Calculated properties

HSE06 gives a (100)-oriented surface of Al1 Au3 Pd4 (I4/mmm) (6.1 Å slab) an electronic density of states near the Fermi level (within about 0.2 eV) of 0.302 states/eV per atom.
HSE06 gives the (100) surface of Zn2In3 (P4/mbm) (10.8 Å film) (remark: doubtful: it includes the strain energy of another functional's geometry) a γ_surf of 0.52 J m⁻².
rMS-RPBEl predicts that Ga1 V1 Zn2 (P4/mmm) has an electronic density of states near the Fermi level (within about 0.4 eV) of 0.332 states/eV per atom.
HSE06 gives a (010)-oriented surface of Co2 La2 Mg1 (Immm) (11.4 Å slab) a calculated energy gap of 0.00 eV.
EAM (force field) gives Co6 Fe1 Pd1 (P3m1) a cell volume per atom of 11.7 Å^3/atom.
MACE-MPA-0 (machine-learned potential) gives Ge3 Mo2 Si1 (Cm) a cell volume per atom of 15.1 Å^3/atom.
PBEsol predicts that a (100)-oriented surface of C1 Si1 Zr2 (Pmn21) (9.6 Å slab) has a vacuum work function of 3.43 eV.
PBEsol gives La substituting for Pu in PuH2 (Fm-3m) (1 in 8) (remark: not the ground state; doubtful) an electronic density of states near the Fermi level (within about 0.4 eV) of 1.533 states/eV per atom, a spin polarization around the Fermi energy of 82.87 % and a total spin moment per cell of 38.1 μ_B.
LDA predicts that an O_i^0 center in P1 V3 (Pm-3n) (supercell of 32 atoms, under vanadium-rich conditions) (remark: doubtful: it includes the strain energy of another functional's geometry) has a ΔEf of -1.21 eV.
LDA gives a v_Sr^0 center in Al1 Pt2 Sr1 Ti1 (I-4m2) (simulation box of 25 atoms) an electronic density of states near the Fermi level (within about 0.4 eV) of 0.936 states/eV per atom.
r2SCAN predicts that a Bi_Sb center in Sb1 Sc4 Te3 (Cmmm) (1/4 substitution) has a ΔE_sub of 0.72 eV.
r2SCAN predicts that RuCu4Al2 (I4mm) has an electronic density of states near the Fermi level (within about 0.4 eV) of 0.647 states/eV per atom.
SG4 predicts that Ag5ZnSb (P4/mmm) has an electronic density of states near the Fermi level (within about 0.4 eV) of 0.348 states/eV per atom.
PBEsol gives a Cr_Cu center in anti-ReO3 Cu3N (8.33% Cr substitution) (remark: doubtful: the moment doesn't fit the electron count, so bands are partly filled on this k-mesh) a total spin moment per cell of 4.3 μ_B and a largest on-site spin moment of 2.843 μ_B.
PBEsol gives C substituting for N (site 4 of 4) in Ta7NbN4 (P3m1) (1 in 16) a ΔE_sub of 0.67 eV.
HSE06 gives an O_F center in F1 Pr1 S1 (P4/nmm) (25% O substitution) a calculated largest spacing between adjacent energy levels near the Fermi level of 1.740 eV and a calculated ε(lowest unoccupied) − ε(highest occupied) of 0.000 eV. Measurements on undoped F1 Pr1 S1 (tetragonal, PbFCl type, P4/nmm) find an optical gap of 2.6 eV (diffuse reflectance).
HSEsol predicts that N substituting for O (next to 1 Nb and 2 V) in VNbO4 (I-4m2) (1 in 20) has a total spin moment per cell of 7 μ_B and a largest on-site spin moment of 1.648 μ_B.
HISS gives a N_Te center (12-fold site) in Pd20 Te7 (R-3) (1/7 substitution) an electronic density of states near the Fermi level (within about 0.4 eV) of 0.340 states/eV per atom.
SevenNet-0 (machine-learned potential) predicts that a (10-10)-oriented surface of B1 Pt1 (P-3m1) (10.6 Å slab) has a γ_surf of 1.32 J m⁻².
HSE06 predicts that a Zr_i^0 center in Al5 Sc2 Zr1 (I4/mmm) (simulation box of 32 atoms) has an electronic density of states near the Fermi level (within about 0.4 eV) of 0.446 states/eV per atom.
PBEsol gives a (11-20)-oriented surface of C2 Cr1 Ta1 V1 (R3m) (5.9 Å slab) an electronic density of states near the Fermi level (within about 0.2 eV) of 0.810 states/eV per atom and a spin polarization around the Fermi energy of 13.88 %.
LDA gives Co2 Hf2 In1 (P4/mbm) an electronic density of states near the Fermi level (within about 0.2 eV) of 0.851 states/eV per atom.
HSE12 gives the (101) surface of Ca3Ga2O6 (I4/mmm) (3.7 Å film) a CBM depth below vacuum of 2.68 eV.
r2SCAN gives Ag5 Pt1 (P-62m) a cell length a of 4.979 Å, a c-axis lattice parameter of 4.720 Å, a ρ of 12.03 g/cm^3, a ⟨dNN⟩ of 2.847 Å and a smallest interatomic separation of 2.822 Å.